DFT results

crystal, space group, functional, remark, ΔE (vs. P63mc phase) [meV atom⁻¹]
SiC (carborundum), P3m1, PBE+D3(BJ), doubtful: it includes the strain energy of another functional's geometry, 1.05
cubic zinc monosulfide, -, GGA-PBEsol, -, -1.36
MoN (molybdenum mononitride), I4/mmm, PET-MAD-S 1.6 (machine-learned potential), doubtful: it includes the strain energy of another functional's geometry, 282.9